Compound; System; Theory; Remark; Result
a shorted capacitor of polar (Pca21) Hf0.5Zr0.5O2 (001) on Ti-ended TiN(111) and under RuAl(110); 8 cation planes thick, ordered alloy, rock-salt TiN and CsCl-type RuAl strained to fit the film, abrupt single-domain model, polarization counted from cubic fluorite, polarized toward the top interface, planes counted from the interface that the polarization points away from; r2SCAN+rVV10; not checked against measurements; "density of states at the Fermi level in cation plane 1 0.19 per eV per cation; density of states at the Fermi level in cation plane 2 0.0084 per eV per cation; density of states at the Fermi level in cation plane 3 0.00087 per eV per cation; density of states at the Fermi level in cation plane 4 7e-05 per eV per cation; density of states at the Fermi level in cation plane 5 4.5e-05 per eV per cation; density of states at the Fermi level in cation plane 6 0.00052 per eV per cation"
(111)-oriented polar orthorhombic Hf0.5Zr0.5O2 (space group Pca2_1) between short-circuited (0001)-oriented ruthenium electrodes; 6 cation planes thick, ordered alloy, hcp Ru strained to fit the film, abrupt single-domain model, polarization counted from cubic fluorite, with Zr in place of all the outermost cations at its top interface, polarized toward the top interface, planes counted from the interface that the polarization points away from; r2SCAN+rVV10; not checked against measurements; "density of states at the Fermi level in cation plane 1 0.091 per eV per cation; density of states at the Fermi level in cation plane 2 0.0053 per eV per cation; density of states at the Fermi level in cation plane 3 0.00026 per eV per cation; density of states at the Fermi level in cation plane 4 0.00034 per eV per cation; density of states at the Fermi level in cation plane 5 0.0061 per eV per cation; density of states at the Fermi level in cation plane 6 0.11 per eV per cation"
a shorted capacitor of polar (Pca21) ZrO2 (001) between RuAl(110) electrodes; 8 cation planes thick, CsCl-type RuAl strained to fit the film, abrupt single-domain model, polarization counted from cubic fluorite, polarized from bottom to top, with one O moved from the film's outermost layer into the electrode at the bottom interface, one per 80 Å², neutral cell, planes counted from the interface that the polarization points away from; r2SCAN+rVV10; not checked against measurements; "density of states at the Fermi level in cation plane 1 0.060 per eV per cation; density of states at the Fermi level in cation plane 2 0.0029 per eV per cation; density of states at the Fermi level in cation plane 3 0.00022 per eV per cation; density of states at the Fermi level in cation plane 4 1.7e-05 per eV per cation; density of states at the Fermi level in cation plane 5 3.9e-05 per eV per cation; density of states at the Fermi level in cation plane 6 0.00047 per eV per cation"
monoclinic P21/c HfO2 (001) film sandwiched between short-circuited Rh(110) electrodes; 8 cation planes thick, clamped to the polar phase's lattice, twofold axis a along the polar phase's long axis, fcc Rh strained to fit the film, abrupt single-domain model, planes counted from an interface, mean of both sides; r2SCAN+rVV10; not checked against measurements; "density of states at the Fermi level in cation plane 1 0.077 per eV per cation; density of states at the Fermi level in cation plane 2 0.00415 per eV per cation; density of states at the Fermi level in cation plane 3 0.00025 per eV per cation; density of states at the Fermi level in cation plane 4 1.5e-05 per eV per cation"
a shorted capacitor of polar (Pca21) Hf0.5Zr0.5O2 (111) between Rh(111) electrodes; 6 cation planes thick, ordered alloy, fcc Rh strained to fit the film, abrupt single-domain model, polarization counted from cubic fluorite, with 1/2 O removed and 1/2 N added for each outermost cation at its top interface, polarized away from the top interface, planes counted from the interface that the polarization points away from; r2SCAN+rVV10; not checked against measurements; "density of states at the Fermi level in cation plane 1 0.064 per eV per cation; density of states at the Fermi level in cation plane 2 0.0027 per eV per cation; density of states at the Fermi level in cation plane 3 0.00014 per eV per cation; density of states at the Fermi level in cation plane 4 0.00022 per eV per cation; density of states at the Fermi level in cation plane 5 0.0043 per eV per cation; density of states at the Fermi level in cation plane 6 0.077 per eV per cation"
(001)-oriented polar orthorhombic ZrO2 (space group Pca2_1) between short-circuited (110)-oriented tungsten electrodes; 8 cation planes thick, bcc W strained to fit the film, abrupt single-domain model, polarization counted from cubic fluorite, with 1/2 O removed for each outermost cation at its top interface, polarized toward the top interface, planes counted from the interface that the polarization points away from; r2SCAN+rVV10; not checked against measurements; "density of states at the Fermi level in cation plane 1 0.10 per eV per cation; density of states at the Fermi level in cation plane 2 0.0064 per eV per cation; density of states at the Fermi level in cation plane 3 0.00033 per eV per cation; density of states at the Fermi level in cation plane 4 3.3e-05 per eV per cation; density of states at the Fermi level in cation plane 5 0.00011 per eV per cation; density of states at the Fermi level in cation plane 6 0.0016 per eV per cation"
short-circuited Rh(001)/KNbO3(001)/Rh(001) capacitor with a tetragonal P4mm film; NbO2-terminated bottom, KO-terminated top, 16 cation monolayers, fcc Rh electrodes strained to match the film, abrupt single-domain supercell, polarization pointing toward the top electrode, plane 1 at the interface the polarization points away from; r2SCAN+rVV10; not checked against measurements; "density of states at the Fermi level in cation plane 1 0.14 per eV per cation; density of states at the Fermi level in cation plane 2 0.0038 per eV per cation; density of states at the Fermi level in cation plane 3 0.0065 per eV per cation; density of states at the Fermi level in cation plane 4 0.00013 per eV per cation; density of states at the Fermi level in cation plane 5 0.00050 per eV per cation; density of states at the Fermi level in cation plane 6 6.5e-06 per eV per cation"
MFM capacitor at 0 V (ferroelectric: Pca21 Hf0.5Zr0.5O2 (001), both electrodes: Si-terminated CoSi2 (001)); 8 cation planes thick, ordered alloy, fluorite-type CoSi2 strained to fit the film, abrupt single-domain model, polarization counted from cubic fluorite, with 1/2 O removed and 1/2 F added for each outermost cation at its top interface, polarized away from the top interface, planes counted from the interface that the polarization points away from; r2SCAN+rVV10; "not checked against measurements; the electrode is strained by up to 5.1%"; "density of states at the Fermi level in cation plane 1 0.067 per eV per cation; density of states at the Fermi level in cation plane 2 0.0061 per eV per cation; density of states at the Fermi level in cation plane 3 0.00021 per eV per cation; density of states at the Fermi level in cation plane 4 1.5e-05 per eV per cation; density of states at the Fermi level in cation plane 5 2.8e-05 per eV per cation; density of states at the Fermi level in cation plane 6 0.00035 per eV per cation"
bottom Mo(110) / wurtzite Al0.67Sc0.33N (0001) / top Al(111) capacitor at short circuit; 8 cation planes thick, ordered alloy with zigzag chains of the rarer cation, bcc Mo and fcc Al strained to fit the film, abrupt single-domain model, polarized toward the top interface, planes counted from the interface that the polarization points away from; r2SCAN+rVV10; not checked against measurements; "density of states at the Fermi level in cation plane 1 0.042 per eV per cation; density of states at the Fermi level in cation plane 2 0.0046 per eV per cation; density of states at the Fermi level in cation plane 3 0.00059 per eV per cation; density of states at the Fermi level in cation plane 4 8.5e-05 per eV per cation; density of states at the Fermi level in cation plane 5 0.00016 per eV per cation; density of states at the Fermi level in cation plane 6 0.00076 per eV per cation"